We ran hybrid DFT (HSE06) on a N vacancy in wurtzite GaN (space group #186) (remark: further charges may be stable) and found that its transition level above valence band (+3/+1) is 0.49 eV, its transition level below conduction band (+3/+1) is 2.70 eV, its transition level above valence band (+1/0) is 3.10 eV and its transition level below conduction band (+1/0) is 0.09 eV.
We ran hybrid DFT (HSE06) on a Li atom occupying a Cd lattice site in Mg$_{2}$HgCdS$_{4}$ (space group #121) and found that its transition level above valence band (+1/-1) is 0.82 eV and its transition level below conduction band (+1/-1) is 1.76 eV.
We ran DFT (r2SCAN) on La on Zr's site next to Ti on Zr's site in monoclinic ZrO2 (space group P21/c) (remark: the host may rearrange around La_Zr–Ti_Zr(+1); the host may rearrange around La_Zr–Ti_Zr(+2)) and found that its transition level above valence band (+2/+1) is -0.43 eV.
When interstitial As in α-BaZn$_{2}$As$_{2}$ (space group #62) is calculated with r²SCAN with HSE06 band edges, the transition level above valence band (+1/-1) is 0.28 eV and the transition level below conduction band (+1/-1) is 0.51 eV.
We ran r²SCAN with HSE06 band edges on a N atom occupying a S lattice site in CdZn$_{4}$S$_{5}$ (space group #156) (Wyck. 1b, frac. coords. 1/3 2/3 0.39) and found that its transition level above valence band (0/-1) is 0.23 eV and its transition level below conduction band (0/-1) is 2.33 eV.
We ran DD-RSH-CAM on a Si atom occupying a B lattice site in CaB$_{4}$S$_{7}$ (space group #31) (at (0.12, 0.67, 0.37) on the 4b Wyckoff position) and found that its transition level above valence band (+1/-1) is 2.91 eV and its transition level below conduction band (+1/-1) is 1.27 eV.
We ran DD-RSH-CAM on Sb on Ga's site in Ga4SbAs3 (space group P-43m) (remark: further charges may be stable) and found that its transition level above valence band (+2/+1) is 0.58 eV, its transition level below conduction band (+2/+1) is 0.33 eV, its transition level above valence band (+1/0) is 0.80 eV and its transition level below conduction band (+1/0) is 0.11 eV.
We ran hybrid DFT (HSE06) on a P atom occupying a Se lattice site in AsSe$_{2}$ (space group #5) (crystallographic site 4c, frac. coords. [0.03, 0.28, 0.93]) and found that its transition level above valence band (+1/-1) is 0.60 eV and its transition level below conduction band (+1/-1) is 1.17 eV.
When an O vacancy in MgMoTeO$_{6}$ (space group #18) (crystallographic site 4c, frac. coords. [0.15, 0.28, 0.57]) is calculated with r²SCAN+rVV10 with HSE06 band edges (remark: further charges may be stable), the transition level above valence band (+2/+1) is 2.73 eV, the transition level below conduction band (+2/+1) is 1.46 eV, the transition level above valence band (+1/-2) is 3.34 eV and the transition level below conduction band (+1/-2) is 0.85 eV.
When a N vacancy in Ca$_{3}$HfZr$_{2}$N$_{6}$ (space group #12) (on the 4i (0.17, 0, 0.06) site) is calculated with r²SCAN with HSE06 band edges (remark: further charges may be stable), the transition level above valence band (+3/+2) is 0.38 eV and the transition level below conduction band (+3/+2) is 1.03 eV.
We ran r²SCAN with HSE06 band edges on a Cu vacancy in KCu$_{4}$AsS$_{4}$ (space group #4) (2a (0.13, 0.49, 0.39)) and found that its transition level above valence band (0/-1) is 0.13 eV and its transition level below conduction band (0/-1) is 2.12 eV.
When a Li atom occupying a Cd lattice site in Cu$_{2}$CdSnS$_{4}$ (space group #31) is calculated with r²SCAN with HSE06 band edges, the transition level above valence band (0/-1) is 0.07 eV and the transition level below conduction band (0/-1) is 1.06 eV.
When F on O's site in Sr2O(CN2) (space group R-3m) is calculated with hybrid DFT (HSE06) (remark: further charges may be stable), the transition level above valence band (+1/0) is 4.53 eV and the transition level below conduction band (+1/0) is 0.38 eV.
When an As atom occupying a Se lattice site in K$_{2}$GeSe$_{3}$ (space group #2) (on the 2i (0.28, 0.96, 0.47) site) is calculated with r²SCAN+rVV10 with HSE06 band edges, the transition level above valence band (+1/0) is 0.76 eV, the transition level below conduction band (+1/0) is 1.90 eV, the transition level above valence band (0/-1) is 1.37 eV and the transition level below conduction band (0/-1) is 1.29 eV.
We ran r²SCAN with HSE06 band edges on a Zr atom occupying an Y lattice site in YAlO$_{3}$ (space group #62) and found that its transition level above valence band (+1/0) is 5.53 eV, its transition level below conduction band (+1/0) is 1.83 eV, its transition level above valence band (0/-1) is 6.39 eV, its transition level below conduction band (0/-1) is 0.97 eV, its transition level above valence band (-1/-2) is 7.13 eV and its transition level below conduction band (-1/-2) is 0.23 eV.
We ran r²SCAN with HSE06 band edges on Ni on Sn's site in ilmenite-type ZnSnO3 (space group R-3) (remark: further charges may be stable) and found that its transition level above valence band (0/-1) is 2.48 eV, its transition level below conduction band (0/-1) is 0.87 eV, its transition level above valence band (-1/-2) is 2.77 eV and its transition level below conduction band (-1/-2) is 0.58 eV.
When the Li interstitial in alpha-PbO2-type SnO$_{2}$ (space group #60) is calculated with hybrid DFT (HSE06), the transition level above valence band (+1/0) is 3.11 eV and the transition level below conduction band (+1/0) is 0.02 eV.
When the H interstitial in Sr$_{2}$RhTaO$_{6}$ (space group #87) is calculated with hybrid DFT (HSE06), the transition level above valence band (+1/0) is 2.43 eV and the transition level below conduction band (+1/0) is 0.59 eV.
When Co on Sc's site in Sr2ScSbO6 (space group P21/c) is calculated with hybrid DFT (HSE06) (remark: further charges may be stable), the transition level above valence band (-1/-2) is 5.42 eV and the transition level below conduction band (-1/-2) is 0.29 eV.
We ran hybrid DFT (HSE06) on a N atom occupying an O lattice site in YBi(PO$_{4}$)$_{2}$ (space group #119) (on the 8i (0.17, 0, 0.66) site) and found that its transition level above valence band (+1/0) is 0.96 eV, its transition level below conduction band (+1/0) is 5.29 eV, its transition level above valence band (0/-1) is 1.78 eV and its transition level below conduction band (0/-1) is 4.46 eV.
We ran PBE0 on Mg on B's site in h-BN (space group P63/mmc) and found that its transition level above valence band (+1/0) is 1.35 eV and its transition level above valence band (0/-1) is 2.22 eV.
We ran hybrid DFT (HSE06) on a Tm atom occupying an Ag lattice site in Ag$_{2}$O$_{3}$ (space group #43) (remark: further charges may be stable; 4f levels left out) and found that its transition level above valence band (+2/0) is 0.94 eV and its transition level below conduction band (+2/0) is 0.81 eV.
When Bi vacancy in Ca6Bi2AsP (space group P21/c) is calculated with DD-RSH-CAM, the transition level above valence band (+3/+2) is 0.50 eV, the transition level below conduction band (+3/+2) is 0.98 eV, the transition level above valence band (+2/+1) is 0.78 eV, the transition level below conduction band (+2/+1) is 0.71 eV, the transition level above valence band (+1/0) is 1.49 eV and the transition level below conduction band (+1/0) is 0.00 eV.
We ran hybrid DFT (HSE06) on a F atom occupying an O lattice site in Mg$_{2}$SiO$_{4}$ (space group #164) (on the 6i (0.19, 0.81, 0.22) site) and found that its transition level above valence band (+1/-1) is 5.19 eV and its transition level below conduction band (+1/-1) is 1.48 eV.
When an As atom occupying a Cr lattice site in CrO$_{3}$ (space group #40) is calculated with r²SCAN+rVV10 with HSE06 band edges, the transition level above valence band (+1/0) is 1.60 eV, the transition level below conduction band (+1/0) is 1.81 eV, the transition level above valence band (0/-1) is 2.04 eV and the transition level below conduction band (0/-1) is 1.37 eV.
We ran r²SCAN with HSE06 band edges on a Nb atom occupying a Te lattice site in gamma-TeO$_{2}$ (space group #19) (remark: further charges may be stable) and found that its transition level above valence band (+1/-1) is 2.49 eV and its transition level below conduction band (+1/-1) is 1.76 eV.
When a F atom occupying an O lattice site in perovskite YGaO$_{3}$ (space group #62) (Wyckoff position 8d at (0.2, 0.55, 0.7)) is calculated with hybrid DFT (HSE06) (remark: further charges may be stable), the transition level above valence band (+1/-1) is 5.68 eV and the transition level below conduction band (+1/-1) is 0.13 eV.
When a Fe atom occupying a Ga lattice site in Ga$_{2}$GeSe (space group #122) is calculated with hybrid DFT (HSE06), the transition level above valence band (0/-1) is 0.61 eV and the transition level below conduction band (0/-1) is 0.59 eV.
When Pr on Ba's site in Ba2MgAs2 (space group Cmc21) (site 4a at 0 0.04 0) is calculated with r²SCAN+rVV10 with HSE06 band edges (remark: 4f levels left out), the transition level above valence band (+1/0) is 1.44 eV and the transition level below conduction band (+1/0) is 0.02 eV.
When an O vacancy in AgInW$_{2}$O$_{8}$ (space group #13) (Wyckoff position 4g (0.15, 0.13, 0.62)) is calculated with hybrid DFT (HSE06), the transition level above valence band (+2/+1) is 1.76 eV and the transition level below conduction band (+2/+1) is 1.76 eV.
When the H interstitial in ZnPt$_{3}$O$_{6}$ (space group #65) is calculated with r²SCAN with HSE06 band edges, the transition level above valence band (+1/0) is 1.19 eV and the transition level below conduction band (+1/0) is 0.04 eV.
We ran DD-RSH-CAM on a substitutional Fe impurity at the Sn site (FeSn) in Ag2 Hg1 S1 Sn1 Te3 (space group Cm, #8) (remark: further charges may be stable) and found that its transition level above valence band (-1/-2) is 0.55 eV and its transition level below conduction band (-1/-2) is 0.09 eV.